Zr2HfN (Immm), neutral nitrogen vacancy, 36-site supercell, all Δμ = 0 relative to the elemental phases by SevenNet-l3i5 (machine-learned potential) => ΔE_f 3.75 eV
CsSmSe2 (R-3m) by HISS => highest spin moment of any atom 5.380 μB
tin sesquiselenide (R-3m), two-dimensional (2D) nanosheet, 2L by HSE06+D3(BJ) => density of states within about 0.2 eV of the Fermi energy 0.285 states/eV per atom
MoTa4 (I4/m) by PET-OMAD-S (machine-learned potential) => elastic stiffness coefficient c44 46.51 GPa, Poisson's ratio (Voigt–Reuss–Hill average) 0.375, longitudinal wave speed c_L in a polycrystal 4.043 km/s, isotropic aggregate V_S 1.808 km/s, elastic-constant Debye temperature T_D 235.4 K
IrRu (I41/amd) by DFT (LDA) => density of states within about 0.2 eV of the Fermi energy 0.935 states/eV per atom, mean Fermi velocity ⟨v_F⟩ 6.463 10⁵ m/s
SnRhZrLi (F-43m), (110) surface, 6.8 Å thin film by optB88-vdW => vacuum work function 3.38 eV
Ru2Ti3 (P4/mmm), (110) surface, 4.3 Å thin film by DFT-PBEsol => surface energy per unit area 2.41 J/m2
rutile-type calcium chloride, (101) surface, 6.9 Å thin film by DFT (r2SCAN) => E_vac − E_CBM 1.87 eV
CuAg6 (I4/mmm) by DFT (r2SCAN) => a-axis lattice constant 2.899 angstrom, c-axis lattice parameter 27.39 angstrom
Ti6CSb (R-3) by SG4 => density of states within about 0.4 eV of the Fermi energy 0.853 states/eV per atom
ZnNaK2F6 (Fm-3m) by PET-MAD-S 1.6 (machine-learned potential) => formation energy from the elements -2.68 eV/atom
ordered Ta0.5Nb0.5WCo6 (Fmm2) by DFT-PBEsol => net magnetization 0.30 μB/atom
Fe2VTiTa2 (C2/m) by hybrid DFT (HSE06) => V/N 14.0 Å3/atom
Ca4OCl6 (P63mc), S substituting for O, 1 in 4 by DFT (r2SCAN) => substitution energy E_sub 3.20 eV
AcNaTe2, slab model of the (11-20) surface, ~9 Å slab cut parallel to {110} of the cubic parent structure, with Bi occupying the outermost Ac sites by DFT-PBEsol => E_vac − E_CBM 3.90 eV
Al2Ga2YLa (P-3m1), (11-20) surface, 4.3 Å thin film by DFT (r2SCAN) => vacuum work function 3.48 eV